{"formula": "clean Ge(100)-p(2×2) with buckled dimers", "case": "surface Ge atom (bonded to 2 Ge, and to 2 O of the adsorbate; 0.6 Å below the adsorbate-free surface's top heavy atom; one of 2 alike) beside reacted O3 (split into O (on Ge) and O2 (on Ge)), coverage = 0.78/nm2", "xc": "HSE06 ΔSCF on r2SCAN+rVV10 geometries", "remark": "a 3p hole stands in for the 3d one; other products may be lower", "core-level Ge 3d5/2 binding energy (from the vacuum level of the adsorbate-free surface, calibrated to one measured line) [eV]": 34.68, "core-level Ge 3d5/2 binding-energy shift (relative to the substrate's own line) [eV]": 0.85}